Simulation summary

Si(OEt)4 adsorbed on amorphous SiO2 with 4.1 OH per nm² (molecular adsorbate, areal density 0.69 nm⁻²) was studied in r²SCAN+rVV10 (remark: one small patch, and a learned potential made the glass; the surface is metastable, as it has a lower form), where its adsorption-induced deformation energy of the surface equals 0.20 eV, its adsorbate preparation energy equals 0.19 eV, its interaction energy of adsorbate and substrate frozen in their adsorbed geometries equals -1.90 eV and its nonlocal correlation contribution to the adsorption energy (dispersion) equals -0.63 eV.